Sc3HfCo4 in Pmmm by DFT (r2SCAN) => net magnetic moment μ 0.19 Bohr magnetons per atom
K2NaGdCl6 in Fm-3m by r²SCAN+rVV10 => net magnetic moment μ 0.70 Bohr magnetons per atom
EuY2TaO7 in Cmcm, no. 63 by DFT (r2SCAN) => net magnetic moment μ 0.55 Bohr magnetons per atom
Li5Cr2V3O10 in P-1 by r²SCAN+U => net magnetic moment μ 0.00 Bohr magnetons per atom
CoTi4S8 in C2/m, no. 12 by DFT (r2SCAN) => net magnetic moment μ 0.11 Bohr magnetons per atom
LaCo2AlC in Cmcm, no. 63 by DFT (r2SCAN) => net magnetic moment μ 0.00 Bohr magnetons per atom
Na6AuBr8 in I4/mmm, no. 139 by r²SCAN+rVV10 => net magnetic moment μ 0.00 Bohr magnetons per atom
Ta2VSi2 in P4/mbm by DFT (r2SCAN) => net magnetic moment μ 0.17 Bohr magnetons per atom